Computed values

film of P6₃/mmc Nb₂AlC(0001) on Pm-3m ScF₃(110) by r²SCAN+rVV10 (remark: this method failed a lab check: work of separation) => work of separation (WoS) 1.16 J/m2
film of Pmn2₁ WTe₂(001) on P6₃mc AlN(11-20), coincidence cell 3 by r²SCAN+rVV10 => shortest nearest-neighbour distance across the interface 3.02 Å, interface dipole -0.258 eV
titanium gallium carbide Ti₄GaC₅ in P3m1 by r2SCAN meta-GGA (remark: the magnetic order is undecided) => highest magnetic moment on any atom 0.22 μ_B, saturation magnetisation μ_0M_s 0.06 T, abs((N_↑ − N_↓)/(N_↑ + N_↓)) at EF 37 %, energetic preference for ferromagnetism over the lowest-lying alternative ordering 0.0 meV per magnetic atom
In2Se3-oct/PdS₂ bilayer by HSE06 with r²SCAN's spin-orbit shift => calculated band gap of the bottom layer 2.21 eV, calculated band gap of the top layer 1.50 eV
titanium nickel germanide TiNi₉Ge₂ in Cmmm by r2SCAN meta-GGA => bulk elastic modulus 215 GPa
iridium beryllium silicide Ir₄Be₃Si in I4/mmm by r2SCAN meta-GGA => ΔEf -0.73 eV atom⁻¹
film of Fm-3m ThN(100) on Fm-3m Cu(100) by r²SCAN+rVV10 => work of separation (WoS) 2.42 J/m2, shortest nearest-neighbour distance across the interface 3.20 Å, work function difference (film minus the substrate) -2.07 eV
P4₂/mnm MgF₂(101)/Pnma BeAl₂O₄(100) junction by r²SCAN+rVV10 with HSE06 band edges => hole barrier from the film into the substrate -2.67 eV, electron barrier from the substrate into the film -1.44 eV